Simulation summary

With WC, we obtain for TaSn in Cmmm a DOS within ~0.4 eV of E_F of 0.538 states/eV per atom. Calculations on YOs2Si2 in I4/mmm with LDA+U+SOC yield a DOS within ~0.4 eV of E_F of 0.573 states/eV per atom. With SOGGA11, we obtain for Li2Ni4AsP3 in Amm2, No. 38 a DOS within ~0.4 eV of E_F of 0.581 states/eV per atom and an excess enthalpy over a mechanical mixture of I4/mmm LiNi2P2 and I4/mmm LiNi2As2 of 7.877 meV/atom. Calculations on CuPbSb in P213 with WC yield a DOS within ~0.4 eV of E_F of 0.541 states/eV per atom. With GGA-PBEsol, we obtain for BiSb3S4O4 in Amm2, No. 38 a DOS within ~0.4 eV of E_F of 0.104 states/eV per atom and a highest zone-center phonon frequency of the computed cell of 511.5 cm-1. With DFT-LDA, we obtain for LaCd2 in P6/mmm, No. 191 a DOS within ~0.4 eV of E_F of 0.642 states/eV per atom. Calculations on FePd3 in R-3m, No. 166 with WC yield a DOS within ~0.4 eV of E_F of 1.033 states/eV per atom, a DOS spin polarization near E_F of -51.82 % and a maximum atom-resolved spin moment of 3.314 μ_B. When FePd3 (ordered, Pm-3m) is measured, the ordered moment is 3.1 μB (for Fe). Calculations on TiNbCuAl3 in R3m, No. 160 with HISS yield a DOS within ~0.4 eV of E_F of 0.391 states/eV per atom.